| Formula | Case | Method | Remark | Electric quadrupole interaction constant C_Q(⁶⁷Zn) [MHz] |
|---|---|---|---|---|
| amorphous oxide with a metal composition of In:Ga:Zn = 5:1:6 | Zn atom (bonded to 4 O at 1.95 to 2.10 Å), quenched sample no. 2, free of defects | LAK on r²SCAN geometries | such values missed their lab check; a learned potential made the glass | -21.9 |